{"compound": "complex of MoO2(C2H5)2 with Zn(C2H5)Cl formed when MoO2(C2H5)Cl and Zn(C2H5)2 exchange ligands in the gas phase", "system": "S = 0", "method": "PW6B95-D3(BJ)//ωB97X-D3(BJ) (ωB97X-V for some structures)", "remark": "not checked against measurements", "298 K enthalpy referenced to the isolated reactants [kJ/mol]": -108.1}